DFT results

HSE06 gives the Sn_Si–Siᵢ pair in c-silicon (charge +1, spin 1/2, about Cs symmetry, nucleus: Si with 4 Si at 2.35 to 2.44 Å and 1 Sn at 2.68 Å, 2.43 Å from the atom with the most spin, mean of 2 alike) (remark: this charge is never the stable one; the isotropic part lacks core polarization) an isotropic ²⁹Si hyperfine coupling a of -38.2 MHz and an axial ²⁹Si hyperfine coupling b (A∥ = a + 2b) of -3.31 MHz.

HSE06 predicts that O on C's site next to a vacancy of C in 4H-SiC in P63mc (4H polytype, charge -1, spin 1/2, on the hexagonal site of C and the quasi-cubic site of C, about Cs symmetry, nucleus: Si with 4 C at 1.88 to 1.92 Å, 4.15 Å from the atom with the most spin) (remark: the isotropic part lacks core polarization) has an isotropic ²⁹Si hyperfine coupling a of -30.2 MHz and an axial ²⁹Si hyperfine coupling b (A∥ = a + 2b) of -0.18 MHz.